Calculated properties

r2SCAN+rVV10 predicts that a loss peak (mostly the O-H stretch of weakly hydrogen-bonded OH bonded to Si) in the infrared difference spectrum (after less before, reacting groups only, field normal to the surface, 20 cm-1 line width) of the step O-SiMe3* + MoO2Cl2 → O-MoO2Cl* + SiMe3Cl (earlier: SiMe3(NMe2) binds at O-H and loses NMe2 as HNMe2) on alpha-cristobalite SiO2 (101) surface carrying 4.9 × 10¹⁴ single silanols/cm² (lateral cell size 1.6 nm²) (remark: not checked against measurements; the product may have lower forms) has an infrared intensity lost (per cell, as that of one line of the same height) of 15 km/mol.